Q: What does transition-state theory on r2SCAN+rVV10 give for bis(ethylcyclopentadienyl)ruthenium adsorbed on a full inhibitor layer of 1,2,4-triazole (bound by triazole → C2H2N3* + ½ H2; 5.4 per nm²) on bare Cu(111) slab (1.48 nm² supercell, gas pressure 10 Pa) (remark: not checked against measurements; with estimated vibrations)?
A: The base-10 logarithm of the equilibrium fractional coverage of the intact adsorbate at 250 °C, without reactions is -7.9.